Calculated properties

one H2 molecule on free-standing pristine monolayer 1H-WSe2, at the physisorption minimum by HSE06-D3(BJ) on r2SCAN+rVV10 geometries → calculated E_gap(Γ) for a sheet supercell of 81 atoms 2.03 eV